DFT results

According to DFT (LDA), AlTaTe4 in P2/m (remark: doubtful: the k-mesh, or the interpolation on it, may be too coarse) has a density of states N(E) averaged over approximately EF ± 0.2 eV of 0.339 states/eV per atom. According to DFT (LDA), the (001) surface of TiAl2 in I41/amd (6.0 Å film) has a density of states N(E) averaged over approximately EF ± 0.2 eV of 0.418 states/eV per atom. According to PBE+D3(BJ), a two-dimensional structure of hexagonal IMoP in P63mc (1 monolayer) (remark: doubtful) has a density of states N(E) averaged over approximately EF ± 0.2 eV of 0.539 states/eV per atom. At the DFT-PBE level, Zr2PtZn in P4mm shows a density of states N(E) averaged over approximately EF ± 0.2 eV of 0.596 states/eV per atom. At the RPBE level, the (100) facet of orthorhombic intermetallic FeCoPt in Imm2 (d_slab = 6.6 Å) shows a density of states N(E) averaged over approximately EF ± 0.2 eV of 1.000 states/eV per atom, a spin polarization near EF of -57.90 % and a highest spin moment of any atom of 2.957 Bohr magnetons. According to RPBE, the (10-10) facet of dhcp cobalt in P63/mmc (d_slab = 8.6 Å) has a density of states N(E) averaged over approximately EF ± 0.2 eV of 0.984 states/eV per atom, a spin polarization near EF of -71.60 % and a highest spin moment of any atom of 1.856 Bohr magnetons. At the r2SCAN+rVV10 level, the (110) facet of cubic manganese platinum antimonide (MnPtSb) in F-43m (d_slab = 6.6 Å) (remark: doubtful) shows a density of states N(E) averaged over approximately EF ± 0.2 eV of 0.346 states/eV per atom and a spin polarization near EF of 25.91 %. At the DFT-PBEsol level, the (10-10) facet of delta-Al3Ni2 in P-3m1 (d_slab = 10.5 Å) shows a density of states N(E) averaged over approximately EF ± 0.2 eV of 0.424 states/eV per atom. According to DFT-PBE, the (010) facet of orthorhombic intermetallic Ta4V in Fmmm (d_slab = 6.9 Å) has a density of states N(E) averaged over approximately EF ± 0.2 eV of 1.311 states/eV per atom. According to DFT-r2SCAN, the (110) facet of tetragonal intermetallic Ti2Ag in I4/mmm (d_slab = 12.1 Å) has a density of states N(E) averaged over approximately EF ± 0.2 eV of 1.266 states/eV per atom. According to WC, hexagonal intermetallic ZnAg3 in P63/mmc has a density of states N(E) averaged over approximately EF ± 0.2 eV of 0.264 states/eV per atom. At the vdW-DF-cx level, a sheet of TaWS2Te2 in Cm (1 layer) shows a density of states N(E) averaged over approximately EF ± 0.2 eV of 0.713 states/eV per atom.